The (001) surface plane of tetragonal Al1 Mg2 Rh2 [I4/mmm, no. 139] was studied in PET-MAD, on a structure that it relaxed and DFT didn't, where its CO adsorption energy from relaxation with a machine-learned potential equals -0.66 eV.